Computed values

## InAu5Pr3 (space group #38)
DFT-r2SCAN results
ρ_calc: 11.83 g/cc
decomposition energy (negative if stable): 9 meV atom⁻¹
density of states at the Fermi level: 0.72 per eV per atom

## AlCuMgLi (space group #216)
DFT-r2SCAN results
ρ_calc: 3.35 g/cc
cohesive energy per atom: 2.79 eV atom⁻¹
density of states at the Fermi level: 0.231 per eV per atom

## RuScSi (space group #189)
DFT-PBEsol results
ρ_calc: 6.40 g/cc
decomposition energy (negative if stable): -98 meV atom⁻¹
density of states at the Fermi level: 0.29 per eV per atom

## sulvanite NbCu3Te4 (space group #215)
DFT-r2SCAN results
ρ_calc: 6.21 g/cc
decomposition energy (negative if stable): -102 meV atom⁻¹
cohesive energy per atom: 3.76 eV atom⁻¹

## TbBiV2O8 (space group I-4m2)
DFT-HSE06 results
ρ_calc: 5.98 g/cc
decomposition energy (negative if stable): 4 meV atom⁻¹

## Li24RuNb7O32 (space group R3m)
DFT-r2SCAN results
ρ_calc: 4.03 g/cc
decomposition energy (negative if stable): 2 meV atom⁻¹
cohesive energy per atom: 5.34 eV atom⁻¹

## ZnSr4Si3 (space group #38)
DFT-r2SCAN results
ρ_calc: 3.61 g/cc
decomposition energy (negative if stable): 35 meV atom⁻¹
cohesive energy per atom: 3.30 eV atom⁻¹
density of states at the Fermi level: 0.29 per eV per atom

## Ho2BaTe4 (space group #62)
r²SCAN+rVV10 results
ρ_calc: 6.63 g/cc
decomposition energy (negative if stable): -42 meV atom⁻¹

## Ho2TeSe2 (space group #70)
r²SCAN+rVV10 results
ρ_calc: 6.82 g/cc
decomposition energy (negative if stable): 7 meV atom⁻¹

## Cu8ZrMg3 (space group #156)
DFT-r2SCAN results
ρ_calc: 6.58 g/cc
decomposition energy (negative if stable): 4 meV atom⁻¹
cohesive energy per atom: 3.64 eV atom⁻¹
density of states at the Fermi level: 0.56 per eV per atom

## ZnCu2SiTe3S (space group #1)
DFT-r2SCAN results
ρ_calc: 5.46 g/cc
decomposition energy (negative if stable): 45 meV atom⁻¹
cohesive energy per atom: 3.27 eV atom⁻¹

## Ag8Mg16Ga7SbTe32 (space group I-42m), no spin
HSEsol results
ρ_calc: 4.86 g/cc